ordered In0.5Ga0.5Te0.75S0.25 (Fmm2) / r2SCAN / density 5.542 g/cm³ / mean distance to the nearest neighbour 2.678 Å / lattice constant a 6.585 Å / lattice constant b 11.88 Å / lattice constant c 12.01 Å / mean distance from Te to its 2 nearest neighbours 2.654 Å